Computed values

Within r2SCAN+rVV10, rhombohedral KPt$_{2}$Se$_{3}$ [R-3m, No. 166] is found to have a m$_{h}$ (∥ ab) of 1.4 mₑ and a c-axis hole effective mass of 1.1 mₑ.
monoclinic Cs$_{2}$RbUS$_{4}$ [P2/m, No. 10] was studied in r2SCAN+rVV10 shifted to the HSE06 gap, where its calculated absorption threshold measured from the band-gap energy equals 0.32 eV, its threshold energy for direct absorption of 10 per micrometer equals 3.18 eV, its direct absorption coefficient at 589 nm equals 0.00 per μm and its η$_{max}$ of an ideal 0.5 μm thick solar cell (direct transitions only) equals 9.4 %.
Within r2SCAN, La2GaAl2 [C2/m] is found to have an unscreened plasma frequency of 2.38 eV, an rms band velocity at the Fermi level of 3.08 ×10⁵ m/s, a resistivity–mean free path product (ρλ) of 28.6 ×10⁻¹⁶ Ω m², a minimum plasma frequency of 2.18 eV, a maximum plasma energy ħω_p of 2.60 eV and an electrical resistivity times electron mean free path (ρ·λ) for transport along the best axis of 23.7 ×10⁻¹⁶ Ω m².
Within r2SCAN+rVV10, orthorhombic Sr$_{5}$Ge$_{2}$P$_{6}$ [Pbam, No. 55] is found to have an unscreened plasma frequency of 0.38 eV, an rms band velocity at the Fermi level of 2.68 ×10⁵ m/s, a minimum plasma frequency of 0.17 eV, a maximum plasma energy ħω_p of 0.53 eV and an electrical resistivity times electron mean free path (ρ·λ) for transport along the best axis of 552 ×10⁻¹⁶ Ω m².
Within r2SCAN+rVV10, triclinic C$_{14}$H$_{10}$Cl$_{2}$O$_{2}$ [P-1, No. 2] is found to have a chlorine 3p occupation number per atom of 5.1 and a mean energy of the filled chlorine 3p states measured from the valence band edge of -2.92 eV.
Within r2SCAN, tetragonal HfCr$_{2}$Pt$_{9}$ [P4/mmm, No. 123] is found to have a saturation magnetization of 0.39 T and a spin polarization ratio at the Fermi level of 44 %.
Within r2SCAN+U+rVV10 shifted to the HSE06 gap, orthorhombic CoMoSeO$_{6}$ [P2$_{1}$2$_{1}$2, No. 18] is found to have a threshold energy for direct absorption of 1 per micrometer of 4.07 eV, a calculated absorption threshold measured from the band-gap energy of 0.28 eV, a threshold energy for direct absorption of 10 per micrometer of 4.32 eV, a direct absorption coefficient at 589 nm of 0.00 per μm and a η$_{max}$ of an ideal 0.5 μm thick solar cell (direct transitions only) of 0.0 %.
When Co3Pt (phase not stated) is measured, the saturation magnetisation is 1.382 T. orthorhombic Co$_{3}$Pt [Pmmn, No. 59] was studied in r2SCAN, where its saturation magnetization equals 1.46 T and its spin polarization ratio at the Fermi level equals -51 %.
Within HSE06, MgRu2O6 [P42/mnm] is found to have a calculated band gap E$_{g}$ of 1.34 eV.
Within r2SCAN, triclinic Y$_{3}$CuO$_{6}$ [P-1, No. 2] is found to have an effective mass of holes at 2° to the b-axis of 0.59 mₑ and a hole band mass in a direction inclined at 3° to [100] of 11 mₑ.
hexagonal ScMo$_{2}$ [P6$_{3}$/mmc, No. 194] was studied in r2SCAN, where its unscreened Drude plasma frequency ħω_p equals 4.89 eV, its lowest principal unscreened plasma frequency equals 3.71 eV, its lowest volume plasmon energy E$_{p}$ equals 10.21 eV, its LSPR quality factor −ε′/ε″ (λ = 633 nm) equals 0.45, its total solar absorptance of an opaque surface equals 33 % and its VLT (10 nm film) equals 20 %.
monoclinic Cu$_{2}$HgSiTeS$_{3}$ [Cm, No. 8] was studied in r2SCAN, where its average electron effective mass equals 0.20 mₑ.